DFT results

[DFT (r2SCAN)] GaBiSr3O6 in P21/c, no. 14: electron band mass = 0.99 m_0
[r2SCAN+rVV10] CuSbS2 (copper antimony disulfide) in P-1, no. 2: electron band mass = 0.36 m_0
[r2SCAN+rVV10] Al2Se2BrCl in Cm, no. 8: electron band mass = 0.42 m_0
[r2SCAN+rVV10] FrTlCl3 in R-3: electron band mass = 0.33 m_0
[DFT (r2SCAN)] Ho3CuSiS7 in P63: electron band mass = 0.81 m_0
[DFT (r2SCAN)] W2SnO8 in P2/c, no. 13: electron band mass = 0.92 m_0
[r2SCAN+rVV10] Ag2NaRbBr4 in I222, no. 23: electron band mass = 0.53 m_0
[r2SCAN+rVV10] SnBa2P2 in P21/c, no. 14: electron band mass = 0.68 m_0
[DFT (r2SCAN)] V4MnS8 in F-43m, no. 216: electron band mass = 2.10 m_0
[r2SCAN+rVV10] NaLiGeSe3 in Cmcm: electron band mass = 0.25 m_0
[r2SCAN+rVV10] C13H16N4OS in P-1, no. 2: electron band mass = 12.00 m_0
[DFT (r2SCAN)] IrTlF6 in R-3, no. 148: electron band mass = 3.70 m_0
[r2SCAN+U+rVV10] RuMnRbCl6 in P312, no. 149: electron band mass = 5.40 m_0
[DFT (r2SCAN)] Na3IO4 in Pmn21: electron band mass = 0.83 m_0
[DFT (r2SCAN)] KOCN in R3m: electron band mass = 0.67 m_0
[DFT (r2SCAN)] NaAtO2F2 in Cmcm, no. 63: electron band mass = 1.30 m_0